First-principles data

crystal & symmetry & system & method & remark & result & experiment \\
\hline
hexagonal CuCNS & P6$_{3}$mc, #186 & - & LDA & - & formation energy 0.10 eV per atom & - \\
CdZnO2 & I41/amd & at 2.5 GPa & GGA-PBEsol & - & volume 11.3 Å³ per atom & - \\
SeO2 & Pmc21 & +2% biaxial strain in the (010) plane & rev-vdW-DF2 & doubtful: it relaxed to a cell whose proportions differ from the given one's by over 8% & mean electron effective mass 0.94 electron masses & - \\
orthorhombic dicobalt boride & Fddd, #70 & no spin & GGA-PBEsol & - & density of states within about 0.4 eV of the Fermi level 1.480 states/eV per atom; energy relative to the ferromagnetic start 59.56 meV per Co atom & - \\
tetragonal Rh$_{2}$CrCa & P4/mmm, #123 & at 3 GPa & PBEsol+SOC & - & net magnetic moment 0.51 μB per atom & - \\
orthorhombic Ni$_{4}$Co$_{3}$Fe & Immm, #71 & +0.8% biaxial strain in the (100) plane & r²SCAN & - & volume 10.8 Å³ per atom & - \\
MoMnCoZn & F-43m & - & rVV10 & doubtful: it includes the strain energy of another functional's geometry & formation energy 0.09 eV per atom & - \\
monoclinic Bi$_{2}$AgS$_{3}$Cl & P2$_{1}$/m, #11 & +1% biaxial strain in the (001) plane & PBE0@PBE & - & theoretical band gap 1.88 eV & - \\
PtPd15 & P-6m2 & - & EAM (force field) & without LO-TO splitting & highest zone-center phonon frequency 217 cm⁻¹ & - \\
monoclinic ordered Si$_{2}$Se$_{2.5}$S$_{0.5}$ & C2/m, #12 & - & MACE-MPA-0 (machine-learned potential) & doubtful: it relaxed to a cell whose proportions differ from the given one's by over 8% & formation energy -0.15 eV per atom & - \\
triclinic Ga$_{2}$Ag$_{5}$ & P$\bar{1}$, #2 & - & PET-OMat-S (machine-learned potential) & - & lowest optical phonon at the zone centre (negative if imaginary) 57.26 cm⁻¹ & - \\
orthorhombic CClN & Pmmn, #59 & - & LDA & - & theoretical smallest direct gap 5.881 eV & - \\
trigonal PdCs$_{2}$TeO$_{6}$ & P$\bar{3}$m1, #164 & - & PET-OMAD-S (machine-learned potential) & - & bulk modulus 32 GPa & - \\
rhombohedral sodium indate & R$\bar{3}$m, #166 & -1.6% uniaxial strain along [1-100] & TPSS & - & theoretical band gap 2.19 eV & unstrained NaInO2 (R-3m): band gap 3.9 eV (powder) \\
trigonal Mg$_{7}$CdS$_{6}$Se$_{2}$ & P3m1, #156 & - & MACE-MPA-0 (machine-learned potential) & - & bulk modulus 52 GPa & - \\
rhombohedral H$_{4}$SnNI$_{3}$ & R3, #146 & - & r²SCAN & - & hole mass (harmonic mean over directions) 0.346 m_e & - \\